Simulation summary

* otherwise H-covered Si0.5Ge0.5(001)-2×1, strained to the lattice of Si (−2.0%), reaction SiH2Cl2(g) → SiH2Cl* + Cl* (dissociative adsorption) at the two atoms of one dimer (bare Si and bare Si), 2.36 nm² cell: RPBE//r²SCAN+rVV10 (remark: r2SCAN+rVV10 missed its lab check on barriers; one random arrangement of the alloy) activation barrier (from the adsorbed state) 0.11 eV, transition-state energy (relative to the separated reactants) 0.26 eV, reverse barrier 1.83 eV, overall barrier (largest rise from any state to a later one) 0.26 eV
* dimerized Si(100)-(2×1) with one terminal Si-H bond per dimer atom, etch step (*O)(*Si)(*SiH)SiH + HCl(g) → (*O)(*SiH)SiHCl + *SiH (HCl breaking the Si-Si back bond; O inserted in one of its back bonds), 1.18 nm² supercell: RPBE//r²SCAN+rVV10 (remark: r2SCAN+rVV10 missed its lab check on barriers) activation barrier (from the adsorbed state) 1.50 eV, transition-state energy (relative to the separated reactants) 1.69 eV, reverse barrier 2.12 eV, overall barrier (largest rise from any state to a later one) 1.69 eV
* α-cristobalite SiO2(101) with 4.9 single Si-OH groups per nm², reaction O-SiH(NMe2)2* + H2O2 → O-Si(NMe2)2(OH)* + H2O (oxidant's insertion; following O-H* + SiH(NMe2)3 → O-SiH(NMe2)2* + HNMe2; the grafted Si is bonded to one O of the surface), surface cell area 1.63 nm²: r²SCAN+rVV10 (remark: not checked against measurements) activation barrier (from the adsorbed state) 0.88 eV, transition-state energy (relative to the separated reactants) 0.12 eV, reverse barrier (from the adsorbed products) 5.51 eV
* β-Si3N4(0001) with 6.0 NH2 and 6.0 NH per nm², reaction N-SiH3* + NH2 → N-SiH2* + NH3 (hydrogen abstraction by a radical; following N-H* + SiH3(NiPr2) → N-SiH3* + HNiPr2; the grafted Si is bonded to one NH of the surface), 1.50 nm² cell: HSE06-D3(BJ)//r²SCAN+rVV10 with a ωB97M-V cluster correction (remark: not checked against measurements) activation barrier (from the adsorbed state) 0.10 eV, transition-state energy (relative to the separated reactants) 0.01 eV, reverse barrier (from the adsorbed products) 1.02 eV, overall barrier (largest rise from any state to a later one, desorption included) 0.16 eV
* hydroxylated α-Al2O3(0001), with 15.3 bridging OH per nm², reaction O-H* + SiH(NMe2)3 → O-SiH(NMe2)2* + HNMe2 (first ligand exchange), 1.37 nm² cell: ωB97M-V//r²SCAN+rVV10 (remark: r2SCAN+rVV10 missed its lab check on barriers; a more strongly bound state lies off this path) activation barrier (from the adsorbed state) 1.38 eV, overall barrier (largest rise from any state to a later one, desorption included) 1.38 eV
* amorphous HfO2 with 6.7 OH per nm², reaction AsH3 → AsH2* + H* (with the H going to the surface's O), 1.19 nm² cell: HSE06-D3(BJ)//r²SCAN+rVV10 (remark: r2SCAN+rVV10 missed its lab check on barriers; one patch of a glass that a learned potential made; other bonds change too) activation barrier (from the adsorbed state) 0.80 eV, transition-state energy (relative to the separated reactants) 0.11 eV
* bare Ru(0001) slab, reaction Ta(NtBu)(NMe2)3 → Ta(NMe2)3* + NtBu* (Ta(NtBu)(NMe2)3 = (tert-butylimido)tris(dimethylamido)tantalum), 1.01 nm² surface unit cell: RPBE//r²SCAN+rVV10 (remark: r2SCAN+rVV10 missed its lab check on barriers; crowded by its periodic images) activation barrier (from the adsorbed state) 0.97 eV, transition-state energy (relative to the separated reactants) 1.73 eV
* bare Cu(111) slab, reaction SiMe3(NEt2) → C7H18NSi* + H* (by C-H scission; SiMe3(NEt2) = (diethylamino)trimethylsilane), 0.88 nm² surface unit cell: rev-vdW-DF2//r²SCAN+rVV10 (remark: r2SCAN+rVV10 missed its lab check on barriers) activation barrier (from the adsorbed state) 0.66 eV, transition-state energy (relative to the separated reactants) -0.01 eV
* a-TiO2 with an OH site density of 4.1 sites/nm², reaction Ru(EtCp)2 → Ru(EtCp)* + EtCp* (Ru(EtCp)2 = bis(ethylcyclopentadienyl)ruthenium), 1.46 nm² surface unit cell: optB88-vdW//r²SCAN+rVV10 (remark: r2SCAN+rVV10 missed its lab check on barriers; a higher saddle may lie on the way; one patch of a glass that a learned potential made; the saddle covers only part of the step; the saddle may be that of another motion) activation barrier (from the adsorbed state) 3.03 eV, transition-state energy (relative to the separated reactants) 1.59 eV